{"compound": "AlGa₅Te₃Se₃", "system": "two-dimensional crystal", "method": "PBE", "remark": "doubtful", "ionization potential [eV]": 5.26}
{"compound": "rhombohedral ScAl₅N₆ (scandium aluminum nitride)", "space_group": "R3", "system": "neutral N vacancy (V_N) (site 1 of 4), 24-atom host supercell, chemical potentials taken from the elemental phases", "method": "LDA", "formation energy E_f [eV]": 6.26}
{"compound": "orthorhombic Ta-Ni compound TaNi₃(100) surface", "space_group": "Pmmn", "system": "8.5-Å-thick slab", "method": "EAM (force field)", "surface formation energy [J/m²]": 2.09}
{"compound": "monoclinic VSnS₂Se₂", "space_group": "Pm", "system": "two-dimensional crystal, 1-layer-thick film", "method": "LDA", "magnetic moment [μB/atom]": 0.12}